Calculated properties

Cd$_{3}$Mg$_{3}$S$_{2}$Se$_{4}$ (P3m1, no. 156), Br dopant on a S site (Br$_{\mathrm{S}}$) (next to 4 Mg), 1 in 8 | PBEsol (remark: doubtful) | ΔE$_{sub}$ 1.27 eV
ordered AlP$_{0.4}$Sb$_{0.6}$ (R3m, no. 160), (11$\bar{2}$0) facet, 4.2 Å film | HSE06 | ⟨d$_{NN}$⟩ 2.423 Å | z$_{max}$ − z$_{min}$ of the slab's atomic positions 2.946 Å | minimum nearest-neighbour distance 2.291 Å
Ga$_{2}$Zn$_{3}$Se$_{6}$ (R3, no. 146), Sb dopant on a Se site (Sb$_{\mathrm{Se}}$) (site 1 of 4), 1 in 18 | r2SCAN | unit cell dimension a 6.871 Å | c lattice constant 19.60 Å | average distance from the dopant site to its 4 nearest neighbors 2.578 Å | change in average atomic volume 1.360 %
HgZn5Se3Te3 (Cm), Bi substituting for Te (site 2 of 3), 1 in 9 | SevenNet-l3i5 (machine-learned potential) | ΔE$_{sub}$ 1.63 eV
Ca3La2 (R-3m), neutral La vacancy, 35-atom cell | r²SCAN+SOC | density of electronic states g(E) within roughly 0.4 eV on either side of the Fermi level 1.300 states/eV per atom
Ag$_{8}$Mg$_{4}$CaSr (P4/mmm, no. 123) | PET-OMat-S (machine-learned potential) | transverse sound velocity v$_{t}$ of the polycrystalline aggregate 1.827 km s⁻¹ | Debye temperature (elastic) 219.8 K
Ti6PtTe2 (P-62m), neutral Ti vacancy (11-fold site), 27-atom cell, from the pure elements | HSE06 (remark: doubtful: it includes the strain energy of another functional's geometry) | energy of formation 1.54 eV
TaNbC2 (R3m), (11-20) surface, 7.7 Å film | HSE06 (remark: doubtful: it includes the strain energy of another functional's geometry) | surface formation energy 3.69 J/m2